Computed values

crystal & system & method & remark & result \\
\hline
α-cristobalite SiO2(101) with 4.9 single silanols per nm² & etch step (*CH2)(*O)2SiF + HF(g) + H2O(g) → (*O)2SiF2 + *CH3 + H2O(g) (HF breaking the Si-C back bond, with H2O as the proton's relay; CH2 in place of one of the site's O neighbours), 1.63 nm² cell & RPBE//r²SCAN+rVV10 & r2SCAN+rVV10 missed its lab check on barriers & activation barrier (from the adsorbed state) 2.61 eV; transition-state energy (relative to the separated reactants) 1.85 eV; reverse barrier (from the adsorbed products) 1.82 eV \\
Si(100)-2×1 covered by OH and H (one each per dimer), same-side OH arrangement along the dimer row & reaction O-H* + MoO2Cl2 → O-MoO2Cl* + HCl (first ligand exchange), A = 1.18 nm² per surface cell & rev-vdW-DF2//r²SCAN+rVV10 & r2SCAN+rVV10 missed its lab check on barriers & activation barrier (from the adsorbed state) 0.69 eV; transition-state energy (relative to the separated reactants) -0.13 eV; reverse barrier (from the adsorbed products) 0.12 eV; overall barrier (largest rise from any state to a later one, desorption included) 0.69 eV \\